{"compound": "adsorbed WOF4 + adsorbed Si → adsorbed WOF3 + adsorbed SiF on Si-terminated tetragonal WSi2(112)", "method": "harmonic transition-state theory on r²SCAN+rVV10//rev-vdW-DF2", "remark": "the same calculation in rev-vdW-DF2 missed its lab check on barriers; the surface itself rearranges", "log10 kb (s⁻¹ per site, unit coverages) at 300 °C": -9.3}
{"compound": "amorphous In-Zn-O with In:Zn = 5:1", "system": "O atom (bonded to 1 In and 2 Zn; 2.85 Å from the defect) at interstitial H (charge -1; as H on metal; nearest metals In at 1.9 Å, In at 2.3 Å, Zn at 2.6 Å, Zn at 2.9 Å and In at 3.2 Å)", "method": "LAK on r²SCAN geometries", "remark": "such values missed their lab check; a learned potential made the glass; usually not the lowest form at this charge", "¹⁷O NMR quadrupolar coupling parameter C_Q [MHz]": 4.20}